Computed values

With PBE0-D3(BJ)//ωB97X-D3(BJ), we obtain for the gas-phase silylation Cu(Me-amd) + SiH4 → Cu(SiH3) + HMe-amd (HMe-amd: N,N'-dimethylacetamidine, Me-amd: N,N'-dimethylacetamidinate) (remark: not checked against measurements; the saddle lies below the separated products) a H(TS) − H(separated reactants) at 298 K on the singlet (S = 0) surface of -37.4 kJ mol⁻¹. With ωB97M(2)//PBE0-D3(BJ), we obtain for the gas-phase reaction La(iPr-amd)3 + H2O → La(OH)(iPr-amd)2 + HiPr-amd (iPr-amd: N,N'-diisopropylacetamidinato) (remark: not checked against measurements; the saddle lies below the separated products; the reactants first form a complex; the barrier from the reactants' complex may be much higher) a one-step activation enthalpy at 298 K relative to the separated reactants of -61.7 kJ mol⁻¹. With PW6B95-D3(BJ)//ωB97X-D3(BJ) (ωB97X-V for some structures), we obtain for the gas-phase reaction MoOF4 + Si(OH)2(OSiH3)2 → MoO(OSi(OH)(OSiH3)2)F3 + HF (second reactant: a molecular model of a geminal silanol; surface modeled: silica) (remark: not checked against measurements) a H(TS) − H(separated reactants) at 298 K on the singlet (S = 0) surface of 5.6 kJ mol⁻¹. Calculations on the gas-phase reaction W(NtBu)2(OiPr)2 → W(NtBu)2(OH)(OiPr) + propene with ωB97M-V//PBE0-D3(BJ) (remark: not checked against measurements) yield a Δ‡H at 298 K (one step) of 245.0 kJ mol⁻¹, a ΔG‡ (298 K, 1 bar), one step of 242 kJ mol⁻¹, a ΔG‡ (500 K, 1 bar), one step of 240 kJ mol⁻¹ and a ΔG‡ (700 K, 1 bar), one step of 238 kJ mol⁻¹. Calculations on the gas-phase protolysis Cu(acac)2 + HCl → Cu(acac)Cl + Hacac (Hacac: acetylacetone (enol), acac: acetylacetonate) with r2SCAN-D4//ωB97X-D3(BJ) (remark: the same calculation in ωB97M-V missed its lab check on activation energies) yield an activation enthalpy ΔH‡ at 298 K for the doublet pathway from isolated reactants of 25.2 kJ mol⁻¹. Calculations on the gas-phase protolysis MoOCl4 + H2O2 → MoO(OOH)Cl3 + HCl with r2SCAN-D4//ωB97X-D3(BJ) (remark: the same calculation in ωB97M-V missed its lab check on activation energies) yield a H(TS) − H(separated reactants) at 298 K on the singlet (S = 0) surface of 2.6 kJ mol⁻¹. With CCSD(T)//PBE0-D3(BJ), we obtain for the gas-phase reaction Ti(OMe)3(OtBu) → Ti(OH)(OMe)3 + Me2C=CH2 (remark: not checked against measurements) a Δ‡H at 298 K (one step) of 230.0 kJ mol⁻¹. With ωB97M(2)//PBE0-D3(BJ), we obtain for the gas-phase reaction SiCl3(O2CH) → SiHCl3 + CO2 (remark: not checked against measurements) a Δ‡H at 298 K (one step) of 240.2 kJ mol⁻¹. Calculations on the gas-phase reaction TaMe5 + NH3 → TaMe4(NH2) + CH4 with ωB97M-V//PBE0-D3(BJ) (remark: not checked against measurements; the barrier from the reactants' complex may be much higher) yield a one-step activation enthalpy at 298 K relative to the separated reactants of 35.2 kJ mol⁻¹, an apparent Gibbs free energy barrier of the single step at 298 K and 1 bar, relative to infinitely separated reactants of 84 kJ mol⁻¹, an apparent Gibbs free energy barrier of the single step at 500 K and 1 bar, relative to infinitely separated reactants of 115 kJ mol⁻¹ and an apparent Gibbs free energy barrier of the single step at 700 K and 1 bar, relative to infinitely separated reactants of 145 kJ mol⁻¹. With CCSD(T)//PBE0-D3(BJ), we obtain for the gas-phase reaction SiMe(NMe2)3 + H2O → Si(NMe2)3(OH) + CH4 (remark: not checked against measurements; the barrier from the reactants' complex may be much higher) a one-step activation enthalpy at 298 K relative to the separated reactants of 202.7 kJ mol⁻¹. With r2SCAN-D4//PBE0-D3(BJ), we obtain for the gas-phase reaction B(NEtMe)3 → BH(NEtMe)2 + MeN=CHMe (remark: not checked against measurements) a Δ‡H at 298 K (one step) of 268.3 kJ mol⁻¹. Calculations on the exchange reaction Ti(CH3)Cl3(g) + Si2H6(g) → TiHCl3(g) + CH3SiH2SiH3(g) with PBE0-D3(BJ)//ωB97X-D3(BJ) (remark: not checked against measurements) yield a H(TS) − H(separated reactants) at 298 K on the singlet (S = 0) surface of 98.4 kJ mol⁻¹.